| compound | symmetry | system | method | surface energy per unit area [J/m²] |
|---|---|---|---|---|
| rhombohedral GaAg₂Ca | R3̄m, no. 166 | (101̄0)-oriented surface, 6.5 Å thin film | GGA-PBEsol | 0.9 |